Calculations on Va_N× (6-fold site) in N8ScZr6 [No. 225] (30-atom simulation cell) with HSE06 hybrid DFT yield a density of states within about 0.4 eV of the Fermi energy of 0.152 states/eV per atom. With r²SCAN+D3(BJ)-ATM, we obtain for CuGa2Ti6 [No. 189] a density of states within about 0.4 eV of the Fermi energy of 1.034 states/eV per atom. Calculations on 211 MAX phase AlCNb2 with DFT-LDA yield a density of states within about 0.4 eV of the Fermi energy of 0.380 states/eV per atom. With SCAN+rVV10, we obtain for Ca_Y (16-fold site) in Ga8Ru3Y3 [No. 12] (on 1 of 6 sublattice sites) a density of states within about 0.4 eV of the Fermi energy of 0.482 states/eV per atom. With AM05, we obtain for Li4AgCu [Amm2] a density of states within about 0.4 eV of the Fermi energy of 0.346 states/eV per atom. With DFT-LDA, we obtain for Ge2Si7Sn7 [No. 3] a density of states within about 0.4 eV of the Fermi energy of 0.059 states/eV per atom. Calculations on 6R-S2Ta with vdW-DF-C09 yield a density of states within about 0.4 eV of the Fermi energy of 0.529 states/eV per atom. With DFT (PBEsol), we obtain for Va_Sb× (site 1 of 3) in AuLa2Pd3Sb4 [No. 115] (30-atom simulation cell) a density of states within about 0.4 eV of the Fermi energy of 0.405 states/eV per atom. With DFT (PBEsol), we obtain for Va_Ru× in CuNbRu2 [No. 123] (32-atom simulation cell) a density of states within about 0.4 eV of the Fermi energy of 0.865 states/eV per atom. With HSE12s, we obtain for Pt_Ni× (next to 4 Fe, 2 Ni, 2 Pd and 4 Pt) in Fe3Ni4PdPt4 [No. 6] (24-atom simulation cell) (remark: doubtful: the cells may be in different spin or electronic states, so their differences needn't come from the stated change) a density of states within about 0.4 eV of the Fermi energy of 0.253 states/eV per atom, a spin polarization near E_F of -25.40 %, a cell spin magnetic moment of 32.99 μB and a highest spin magnetic moment among all atomic sites of 3.831 μB. Calculations on Sb_As in AsSi2Sr5 [No. 69] (on 1 of 4 sublattice sites) with r²SCAN+SOC yield a density of states within about 0.4 eV of the Fermi energy of 0.302 states/eV per atom. With r2SCAN meta-GGA, we obtain for Zr substituting for Nb in NbMoRuC [P-6m2] (1 in 8) a density of states within about 0.4 eV of the Fermi energy of 0.594 states/eV per atom.